DFT results

- tetragonal Ba$_{2}$TaO$_{4}$ (I4/mmm): the Boltzmann equation for a metal (on r²SCAN's electron-phonon coupling, with PBEsol's spin-orbit correction) electron mean free path at 300 K 6.3 nm, phonon contribution to the electrical resistivity at 300 K 40.43 micro-ohm cm, line resistivity at 8 nm linewidth and 300 K (square cross-section, r2SCAN with any spin-orbit coupling correction) 51.9 micro-ohm cm, Drude relaxation time at 300 K (r2SCAN, with any spin-orbit correction) 11.9 fs, r2SCAN electrical resistivity anisotropy ratio (max/min, including any SOC correction) 2.63, phonon-limited resistivity at 300 K along the most conductive direction (r2SCAN, with any spin-orbit correction) 32.09 micro-ohm cm
- hexagonal molybdenum mononitride (P-6m2): phonons alone in PBEsol, at 300 K electron mean free path at 300 K 4.6 nm
- CuBe4Al (F-43m): phonons alone in PBEsol, at 300 K electron mean free path at 300 K 21.1 nm
- tetragonal Fe$_{5}$Co$_{5}$Al$_{6}$Si$_{4}$ (I-4): phonons alone in PBEsol, at 300 K electron mean free path at 300 K 96.4 nm